[r²SCAN] Ho3Co2Ge3 (Cmcm): number of 4p electrons per germanium atom in filled states = 3.1, barycentre of the filled part of the Ge 4p band referenced to the Fermi energy = -2.85 eV
[r²SCAN] LaNiPdY (#38): electronic density of states at the Fermi level N(EF) = 0.66 per eV per atom
[r²SCAN] Mo2NiPt8 (C2/m): first-neighbor distance r(Mo–Pt) = 2.70 Å, first-neighbor distance r(Ni–Pt) = 2.72 Å
[r2SCAN+U+rVV10] C8H13BaCoNO10 (#2): average Bader volume per Ba atom = 24.3 Å^3, average Bader volume per Co atom = 10.0 Å^3, average Bader volume per C atom = 6.5 Å^3, average Bader volume per O atom = 15.9 Å^3, average Bader volume per N atom = 8.9 Å^3, average Bader volume per H atom = 4.6 Å^3
[r2SCAN+rVV10] C14H15NOS (Pc): energy separation between the two highest valence bands = 0.01 eV
[r²SCAN] Ni3RuY2 (#166): dNN(Ni–Ni) = 2.52 Å, first-neighbor distance r(Ni–Ru) = 2.58 Å, first-neighbor distance r(Y–Ru) = 2.96 Å
[r2SCAN+rVV10] Ba2Pt4SnBi3 (P-4m2): ρλ along the worst axis = 38.8 ×10⁻¹⁶ Ω m²
[r2SCAN+U] CrO8SbSc2 (#65): μ0M = 0.086 T
[r2SCAN+rVV10] FSe (#1): number of 4p electrons per selenium atom in filled states = 3.3, selenium 4p band centre (filled states only, valence band top at zero) = -3.13 eV, number of 2p electrons per fluorine atom in filled states = 5.3, fluorine 2p band centre (filled states only, valence band top at zero) = -5.16 eV
[r²SCAN] Au2LaY3 (#26): imaginary part of the interband dielectric function at 0.5 eV = 49, imaginary part of the interband dielectric function at 0.75 eV = 30, imaginary part of the interband dielectric function at 1 eV = 31, imaginary part of the interband dielectric function at 1.25 eV = 29, imaginary part of the interband dielectric function at 1.5 eV = 25, imaginary part of the interband dielectric function at 2 eV = 17
[r2SCAN+rVV10] I6TeTl2 (#14): linear pressure coefficient of Eg = -127 meV/GPa, theoretical band gap volume deformation potential = 2.07 eV, theoretical volume deformation potential of the minimum direct band gap = 2.28 eV, incompressibility K = 16.3 GPa
[r²SCAN] GeMgO3 ilmenite: number of 4s electrons per germanium atom in filled states = 0.6, germanium 4s band centre (filled states only, valence band top at zero) = -6.97 eV, number of 4p electrons per germanium atom in filled states = 0.9, germanium 4p band centre (filled states only, valence band top at zero) = -3.96 eV, number of 2p electrons per oxygen atom in filled states = 5.2, oxygen 2p band centre (filled states only, valence band top at zero) = -2.06 eV
[r2SCAN+U+rVV10] Cr2Cs3I9 (#167): average Cs Bader charge = 0.83 e, average Cr Bader charge = 1.26 e, average I Bader charge = -0.56 e
[r²SCAN] Hf2Pt9Ge (P4/mmm): 450 nm reflectance = 59 %, 550 nm reflectance = 57 %, 633 nm reflectance = 58 %, 650 nm reflectance = 58 %
[r²SCAN] HfNiPd (#38): plasma energy = 3.57 eV, Fermi velocity vF (rms) = 4.63 ×10⁵ m/s, product of resistivity and mean free path = 20.1 ×10⁻¹⁶ Ω m², ωp,min = 2.01 eV, maximum plasma frequency = 4.37 eV, ρλ product along the best axis = 13.6 ×10⁻¹⁶ Ω m²
[r²SCAN] C2NSc6Se3 (#12): Vzz(C) = 0.15 ×10²¹ V/m², C quadrupolar asymmetry parameter ηQ = 0.02, Vzz(N) = 0.02 ×10²¹ V/m²